Simulation summary

formula & case & functional & remark & result \\
\hline
SiO2 on Si0.75Ge0.25(110) strained to Si & Si atom (bonded to 1 B at 2.07 Å, 2 Si at 2.35 to 2.36 Å and 1 Ge at 2.45 Å; bonded to the added B; 0.8 Å into the Si0.75Ge0.25 from the interface) at a Si dangling bond (backed by two O and one Si) with B in place of the Si (charge 0; 1.1 Å into the amorphous SiO2 from the interface) in a stack & HSE06 ΔSCF & atoms' shifts narrowly missed their lab check; one small model of the interface; the frozen core made Si's shifts 12% too large in test molecules & Si 2p XPS chemical shift relative to the average binding energy inside defect-free Si0.75Ge0.25 -0.12 eV \\
TiN(001)/a-SiO2/TiN(001) (+1.7 O/nm²) & Si atom (bonded to 2 O at 1.63 to 1.70 Å and 2 N at 1.64 to 1.76 Å; bonded to the added N; 2.1 Å into the amorphous SiO2 from the electrode's outer plane) at N on O's site (1.9 Å into the amorphous SiO2 from the electrode's outer plane) in a stack & LAK ΔSCF on r2SCAN geometries & atoms' shifts narrowly missed their lab check; one small model of the interface; the shift's zero is unsure by a few tenths of an eV; the frozen core made Si's shifts 12% too large in test molecules & shift in the silicon 2p core-electron binding energy from its mean between 3 and 5.5 Å from the metal in defect-free amorphous SiO2 -1.60 eV \\